Computed values

When keatite (silicon(IV) oxide) (-4.5% axial strain in the [110] direction) is calculated with DFT-PBEsol, the ⟨ε_⊥⟩ is 2.485 %.
We ran DFT-r2SCAN on Au2 Cu1 Ni3 Sn2 in Pm, monoclinic and found that its volume per atom is 14.9 Å3/atom.
We ran evGW@r2SCAN on hexagonal disodium carbonate (-1% biaxial strain parallel to (0001)) and found that its theoretical electronic band gap is 7.21 eV.
We ran HSEsol on Hf1 Mo1 Se1 Te3 in P-6m2, hexagonal and found that its DOS within ~0.4 eV of E_F is 0.213 states/eV per atom.
When Ag2 O4 Si1 Zn1 in C2/m, monoclinic is calculated with DFT-PBEsol (remark: doubtful), the direction-averaged hole mass m_h (harmonic mean) is 1.183 m₀.
When C31H19N3 in Cc, monoclinic (-0.5% biaxial strain parallel to (001)) is calculated with rVV10, the direction-averaged hole mass m_h (harmonic mean) is 3.831 m₀, the strain energy per atom is 0.013 meV atom⁻¹ and the direction-averaged in-plane stress σ_ip (positive for tension) is -0.064 GPa.
We ran DFT-r2SCAN on Cd1 Pb2 Te3 in I4/mmm, tetragonal (in the unit cell of Hg2CdTe3) and found that its avg. NN distance r_NN is 2.991 Å and its average distance from the Pb site to its 6 nearest neighbors is 3.074 Å.
When Co1 Pt1 Ru1 V1 in Pmmm, orthorhombic is calculated with DFT-HSE06, the ΔH_f is -0.18 eV atom⁻¹.
When Mg1 P2 Pb1 in I-42d, tetragonal is calculated with GAM, the strong optical absorption onset E_onset at 10 μm⁻¹ is 1.464 eV, the R at 589 nm is 35.07 %, the n(589 nm) is 3.151, the imaginary part of the refractive index at 589 nm is 1.477, the n(193 nm) is 1.525 and the imaginary part of the refractive index at 193 nm is 2.151.
When Cd4 Hg1 Te6 Zn1 in P1, triclinic is calculated with DFT-PBEsol, the volume per atom is 33.1 Å3/atom.
When S2 Se2 V5 in C2/m, monoclinic (+1.2% biaxial strain parallel to (001)) is calculated with DFT-HSE06, the theoretical electronic band gap is 0.00 eV.
When Au1 I1 O2 Sr2 in R-3m, rhombohedral is calculated with GW (G₀W₀@r2SCAN), the theoretical E_g^dir is 3.860 eV.